Task: estimate the phonons alone in r2SCAN, at 300 K result for LaNi2Si2 in I4/mmm.
Answer: conduction-electron mean free path at room temperature calculated with r2SCAN plus any correction for spin-orbit interaction 5.3 nm and ρ_ph(300 K) 26.47 μΩ·cm

Q: What does HSE06 give for SrW2O6 in C2/m (remark: without LO-TO splitting)?
A: The highest optical phonon frequency at Γ is 796 cm^-1.

Q: What does r2SCAN give for ErAgGe in P-62m?
A: The K_0 is 96 GPa.

Q: What does a photodiode's simulation (drift-diffusion, with HSE06's gap and AMSET on r2SCAN's bands) give for Sr5NbN5 in Pbcm?
A: The photodiode 3 dB bandwidth is 2.60 GHz, the bandwidth-efficiency product is 2.60 GHz, the photocurrent density at saturation is 194.2 A/cm² and the quantum efficiency under 355 nm illumination is 100 %.

Task: estimate the G0W0 with spin-orbit coupling result for SrGa4Se7 in Pc.
Answer: calculated E_g 3.01 eV

Task: estimate the r2SCAN result for the (01-12) surface of LiFe6Ge4 in R-3m.
Answer: electron work function 4.16 eV

Q: What does r2SCAN give for MnFeAl2 in P4/mmm?
A: The ρ × λ is 16.9 10⁻¹⁶ Ω m², the resistivity–mean free path product along the most favorable axis is 16.7 10⁻¹⁶ Ω m², the resistivity–mean free path product along the least favorable axis is 17.0 10⁻¹⁶ Ω m² and the current spin polarization P (majority minus minority) is 0.00 %.

Q: What does r2SCAN give for Lu2MnCo2 in Immm?
A: The mean atomic volume is 17.5 Å3/atom.